Calculated properties

Task: estimate the r²SCAN result for polar orthorhombic (Pca21) Hf₀.₅Zr₀.₅O₂ with Ca on 6.25% of the cation sites and compensating vacancies on 3.12% of the O sites (0 GPa, Hf₁₅Zr₁₅Ca₂O₆₂ quasirandom supercell, single configuration) (remark: not checked against measurements).
Answer: Hill bulk modulus 203 GPa and Hill shear modulus 97 GPa

Task: estimate the DFT-LDA result for polar orthorhombic Hf₀.₅Zr₀.₅O₂ (Pca2₁) with N on 3.12% of anion sites, charge-compensated by vacancies on 1.56% of O sites (0 GPa, Hf₁₆Zr₁₆O₆₁N₂ quasirandom supercell, single configuration) (remark: not checked against measurements).
Answer: Hill bulk modulus 234 GPa and Hill shear modulus 110 GPa

Q: What does r2SCAN+rVV10 give for polar orthorhombic (Pca21) ZrO2 with Sr on 3.12% of the cation sites and Mo on 3.12% of the cation sites (stress-free, one quasi-random Zr30SrMoO64 cell) (remark: not checked against measurements)?
A: The Hill bulk modulus is 187 GPa and the Hill shear modulus is 100 GPa.

Q: What does GGA-PBEsol give for Zr-doped o-HfO₂ (Pca2₁) at 25% of the cation sites, with the dopants layered in successive adjacent cation planes perpendicular to b (σ = 0, Hf₂₄Zr₈O₆₄ supercell) (remark: not checked against measurements)?
A: The Hill bulk modulus is 218 GPa and the Hill shear modulus is 111 GPa.

Q: What does DFT-LDA give for polar orthorhombic (Pca21) Hf0.5Zr0.5O2 with Nb on 12.5% of the cation sites and N on 6.25% of the anion sites (stress-free, one quasi-random Hf14Zr14Nb4O60N4 cell) (remark: not checked against measurements)?
A: The Hill bulk modulus is 235 GPa and the Hill shear modulus is 115 GPa.

Task: estimate the DFT-LDA result for the polar Pca2₁ phase of Hf₀.₅Zr₀.₅O₂ with 3.12 cat.% La and 3.12 cat.% Ta (0 GPa, Hf₁₅Zr₁₅LaTaO₆₄ quasirandom supercell, single configuration) (remark: not checked against measurements).
Answer: Hill bulk modulus 225 GPa and Hill shear modulus 111 GPa

Q: What does r2SCAN+rVV10 give for barium-doped HfO₂, monoclinic P21/c polymorph, 9.38% cation-site substitution, 4.69% of O sites vacant as compensation (0 GPa, Hf₂₉Ba₃O₆₁ quasirandom supercell, single configuration) (remark: not checked against measurements)?
A: The Hill bulk modulus is 158 GPa and the Hill shear modulus is 82 GPa.

Q: What does GGA-PBEsol give for polar orthorhombic (Pca21) Hf0.5Zr0.5O2 with Ti on 6.25% of the cation sites (stress-free, one quasi-random Hf15Zr15Ti2O64 cell) (remark: not checked against measurements)?
A: The Hill bulk modulus is 196 GPa and the Hill shear modulus is 104 GPa.

Q: What does r2SCAN+rVV10 give for monoclinic (P21/c) ZrO2 with Ca on 3.12% of the cation sites and Ta on 6.25% of the cation sites (stress-free, one quasi-random Zr29Ta2CaO64 cell) (remark: not checked against measurements)?
A: The Hill bulk modulus is 166 GPa and the Hill shear modulus is 92 GPa.

Q: What does HSE give for polar orthorhombic (Pca21) ZrO₂ with Gd on 12.5% of the cation sites and compensating vacancies on 3.12% of the O sites (0 GPa, Zr₂₈Gd₄O₆₂ quasirandom supercell, single configuration) (remark: not checked against measurements; a more distorted form of the stress-free polar phase is lower)?
A: The Hill bulk modulus is 199 GPa and the Hill shear modulus is 89 GPa.

Task: estimate the r2SCAN+rVV10 result for P42/nmc tetragonal Hf₀.₅Zr₀.₅O₂ containing 6.25% scandium and 3.12% tungsten on the metal sites (0 GPa, Zr₁₅Hf₁₄Sc₂WO₆₄ quasirandom supercell, single configuration) (remark: not checked against measurements).
Answer: Hill bulk modulus 192 GPa and Hill shear modulus 60 GPa

Q: What does GGA-PBEsol give for polar orthorhombic (Pca21) HfO2 with Gd on 3.12% of the cation sites, Sc on 3.12% of the cation sites and compensating vacancies on 1.56% of the O sites (stress-free, one quasi-random Hf30GdScO63 cell) (remark: not checked against measurements)?
A: The Hill bulk modulus is 214 GPa and the Hill shear modulus is 105 GPa.

Q: What does GGA-PBEsol give for polar orthorhombic (Pca21) Hf₀.₅Zr₀.₅O₂ with Bi on 12.5% of the cation sites and compensating vacancies on 3.12% of the O sites (0 GPa, Hf₁₄Zr₁₄Bi₄O₆₂ quasirandom supercell, single configuration) (remark: not checked against measurements)?
A: The Hill bulk modulus is 165 GPa and the Hill shear modulus is 76 GPa.

Task: estimate the r2SCAN+rVV10 result for (Al, W) co-doped monoclinic ZrO₂ (P21/c) with 6.25% Al and 3.12% W on the cation sites (0 GPa, Zr₂₉Al₂WO₆₄ quasirandom supercell, single configuration) (remark: not checked against measurements).
Answer: Hill bulk modulus 193 GPa and Hill shear modulus 83 GPa

Task: estimate the HSE result for polar orthorhombic (Pca21) ZrO2 with Sn on 3.12% of the cation sites (stress-free, one quasi-random Zr31SnO64 cell) (remark: not checked against measurements).
Answer: Hill bulk modulus 195 GPa and Hill shear modulus 106 GPa

Q: What does HSE give for polar orthorhombic (Pca21) ZrO2 with Nd on 12.5% of the cation sites and compensating vacancies on 3.12% of the O sites (stress-free, one quasi-random Zr28Nd4O62 cell) (remark: not checked against measurements; the polar phase is strongly distorted)?
A: The Hill bulk modulus is 183 GPa and the Hill shear modulus is 83 GPa.

Task: estimate the r²SCAN result for the polar Pca2₁ phase of HfO₂ with 12.5 cat.% Ga and 12.5 cat.% Nb (0 GPa, Hf₂₄Ga₄Nb₄O₆₄ quasirandom supercell, single configuration) (remark: not checked against measurements; uncertain, as one strain is very soft).
Answer: Hill bulk modulus 102 GPa and Hill shear modulus 77 GPa

Q: What does GGA-PBEsol give for the polar Pca2₁ phase of ZrO₂ with 6.25 cat.% Y and 6.25 cat.% Nb (0 GPa, Zr₂₈Y₂Nb₂O₆₄ quasirandom supercell, single configuration) (remark: not checked against measurements)?
A: The Hill bulk modulus is 201 GPa and the Hill shear modulus is 100 GPa.

Task: estimate the GGA-PBEsol result for polar orthorhombic (Pca21) ZrO2 with Y on 12.5% of the cation sites, Ce on 6.25% of the cation sites and compensating vacancies on 3.12% of the O sites (stress-free, one quasi-random Zr26Y4Ce2O62 cell) (remark: not checked against measurements; the polar phase is strongly distorted).
Answer: Hill bulk modulus 189 GPa and Hill shear modulus 81 GPa

Q: What does r2SCAN+rVV10 give for polar orthorhombic (Pca21) ZrO₂ with Ca on 6.25% of the cation sites and compensating vacancies on 3.12% of the O sites (0 GPa, Zr₃₀Ca₂O₆₂ quasirandom supercell, single configuration) (remark: not checked against measurements; the polar phase is strongly distorted)?
A: The Hill bulk modulus is 208 GPa and the Hill shear modulus is 87 GPa.

Task: estimate the r2SCAN+rVV10 result for Sc- and F-doped o-HfO₂ (Pca2₁), Sc on 3.12% of cation sites and F on 1.56% of anion sites (0 GPa, Hf₃₁ScO₆₃F quasirandom supercell, single configuration) (remark: not checked against measurements).
Answer: Hill bulk modulus 227 GPa and Hill shear modulus 120 GPa

Q: What does GGA-PBEsol give for polar orthorhombic (Pca21) Hf0.5Zr0.5O2 with Y on 3.12% of the cation sites, Ga on 3.12% of the cation sites and compensating vacancies on 1.56% of the O sites (stress-free, one quasi-random Hf15Zr15YGaO63 cell) (remark: not checked against measurements)?
A: The Hill bulk modulus is 208 GPa and the Hill shear modulus is 97 GPa.

Q: What does r2SCAN+rVV10 give for strontium-doped HfO₂, monoclinic P21/c polymorph, 3.12% cation-site substitution, 1.56% of O sites vacant as compensation (0 GPa, Hf₃₁SrO₆₃ quasirandom supercell, single configuration) (remark: not checked against measurements)?
A: The Hill bulk modulus is 184 GPa and the Hill shear modulus is 98 GPa.

Task: estimate the r2SCAN+rVV10 result for the monoclinic P21/c phase of HfO₂ with 6.25 cat.% Al, a compensating O-vacancy site fraction of 1.56% and an uncompensated one of 1.56% (0 GPa, Hf₃₀Al₂O₆₂ quasirandom supercell, single configuration) (remark: not checked against measurements).
Answer: Hill bulk modulus 192 GPa and Hill shear modulus 94 GPa